We ran transition-state theory on r2SCAN+rVV10 on the reaction Hf(NMe2)4 → C8H23HfN4* + H* (by C-H scission; Hf(NMe2)4 = tetrakis(dimethylamido)hafnium) at a full inhibitor layer of butanethiol (bound by BuSH → C4H9S* + ½ H2; 5.4 per nm²) on bare Pt(111) (1.67 nm² cell, gas at 10 Pa) (remark: not checked against measurements; a higher saddle may lie on the way; a product has no bond to the surface, and might desorb; a surface atom is drawn up, over an unknown barrier; an unconfirmed saddle; assumes that the H is carried off; with estimated vibrations) and found that its log10 of the net rate per site in s⁻¹, ignoring competing reactions (150 °C) is -28.1, its log10 of the net rate per site in s⁻¹, ignoring competing reactions (250 °C) is -23.9 and its log10 of the net rate per site in s⁻¹, ignoring competing reactions (350 °C) is -21.0.